DFT results

Calculations on LaBi2 (Pnma, orthorhombic) with PBEsol yield a lowest optical phonon at the zone centre (negative if imaginary) of 39.24 cm⁻¹.
Calculations on Ta3Ti2CN4 (P-6m2, hexagonal) with PET-OMat-S (machine-learned potential) yield an elastic constant C44 of 86.95 GPa, a Poisson's ratio (Hill average) of 0.276, a longitudinal speed of sound in a polycrystal of 6.627 km/s, a transverse speed of sound in a polycrystal of 3.684 km/s and an elastic Debye temperature of 554.4 K.
Calculations on ZrBiSe (Immm) (on the lattice of ZrSbSe) with r2SCAN+SOC yield a density of states within about 0.2 eV of the Fermi level of 0.178 states/eV per atom.
With LAK, we obtain for TiSiO4 (I4_1/a, tetragonal) a calculated band gap of 3.08 eV.
Calculations on Rb4Li2BiSb (Amm2) with HSE06 yield a mean distance from Sb to its 2 nearest neighbours of 2.683 Å.
Calculations on Li4CuNBrCl (Imm2, orthorhombic) with PBEsol yield a shear modulus (Hill average) of 20.80 GPa, a Young's modulus (Hill average) of 52.87 GPa, a highest zone-centre vibration of the computed cell of 785.0 cm⁻¹, an energy of mixing from Li4CuNBr2 and Li4CuNCl2 in the Immm structure of 3.522 meV/atom, a Poisson's ratio (Hill average) of 0.271 and a longitudinal speed of sound in a polycrystal of 4.822 km/s.
Calculations on ScSbMn2O6 (R3, rhombohedral) with LDA (remark: not the ground state) yield a net magnetic moment of 1.00 μB per atom.
Calculations on K2Zn2PAs (P-6m2, hexagonal) with WC yield a mean electron effective mass of 0.08 electron masses.
With HISS, we obtain for TaTi2Mo5 (I4/mmm, tetragonal) a density of states within about 0.2 eV of the Fermi level of 0.771 states/eV per atom.
With PBEsol, we obtain for Ir2ZnAl (P4/mmm, tetragonal) a resistivity times mean free path, ρλ (in the basal plane) of 10.54 10⁻¹⁶ Ω m², a resistivity times mean free path, ρλ (along c) of 12.47 10⁻¹⁶ Ω m², a Poisson's ratio (Hill average) of 0.288, a longitudinal speed of sound in a polycrystal of 5.211 km/s, a transverse speed of sound in a polycrystal of 2.843 km/s and an elastic Debye temperature of 398.0 K.
With PBEsol, we obtain for Ta3WCo2 (Fmm2, orthorhombic) a volume of 14.7 Å³ per atom.
With HSE06, we obtain for TiAuIn2 (P4/mmm, tetragonal) a volume of 19.1 Å³ per atom.
Calculations on Mg3SnTe4 (P4/mmm) with HSE12s yield a bulk modulus of 49 GPa.
Calculations on MgZnGeO4 (Imma, orthorhombic) with PBEsol (remark: without LO-TO splitting) yield a highest zone-center phonon frequency of 686 cm⁻¹.
With HSE06, we obtain for IrNi2InB (P4/mmm, tetragonal) (remark: without LO-TO splitting) a highest zone-center phonon frequency of 701 cm⁻¹.
Calculations on Ga2Al5As5Bi2 (R3m) with optB88-vdW (remark: doubtful: it includes the strain energy of another functional's geometry) yield a formation energy of -0.33 eV per atom.